{"compound": "V4Ni", "space_group": "C2/m", "method": "DFT-HSE06", "calculated band gap [eV]": 0.0}
{"compound": "IrRuMo3Nb3", "space_group": "Pmm2", "method": "DFT-HSE06", "calculated band gap [eV]": 0.0}
{"compound": "CuNiRu2", "space_group": "R-3m", "method": "AM05", "calculated band gap [eV]": 0.0}
{"compound": "CdAg2GeSe3Te", "space_group": "Cm", "method": "DFT-HSE06", "calculated band gap [eV]": 0.7}
{"compound": "L10 PtV", "system": "(001) biaxial strain, ε = -2%", "method": "r2SCAN-L", "calculated band gap [eV]": 0.0}
{"compound": "B4N2PAs", "space_group": "Pmm2", "method": "DFT-HSE06", "calculated band gap [eV]": 0.8}
{"compound": "AlInZnS4", "space_group": "I-4", "method": "DFT-HSE06", "calculated band gap [eV]": 3.3}
{"compound": "Ag2CaGeSi", "space_group": "I4mm", "method": "HSE12+SOC", "calculated band gap [eV]": 0.0}
{"compound": "Ru6GeSi2", "space_group": "P-6", "method": "DFT-HSE06", "calculated band gap [eV]": 0.0}
{"compound": "NiIrNbMg", "space_group": "F-43m", "method": "DFT-HSE06", "calculated band gap [eV]": 0.0}
{"compound": "BaBr3", "space_group": "P-1", "method": "r2SCAN+SOC", "calculated band gap [eV]": 2.3}
{"compound": "FeGeF6", "space_group": "R-3", "method": "DFT-PBEsol", "calculated band gap [eV]": 0.0}